Computed values

VWS2Se2, 2D sheet; rSCAN; computed band gap: 0.00 eV
Au4V2O7 (P-3m1); RPBE; computed band gap: 0.00 eV
Pb2HfTiO6 (Pmm2), (001)-plane biaxial strain: -3%, cell clamped out of plane; RPBE; computed band gap: 2.36 eV
Na2Be3S4 (P-6m2), +1.2% biaxial strain in the (0001) plane; HSE06@PBE; computed band gap: 3.51 eV
RhIrO4 (Cmmm), applied [100]–[001] shear of +1.12%; PBE; computed band gap: 0.00 eV
WMoSe4, 2D sheet; HSE06@PBE (remark: doubtful: the step to a band edge, which was taken from another method's bands, may not hold here); computed band gap: 2.09 eV
ZnGePAs (P3m1), at the lattice parameters of ZnPbPAs; HSEsol; computed band gap: 0.00 eV
Rb2ReF6 (P-3m1); PBE; computed band gap: 1.79 eV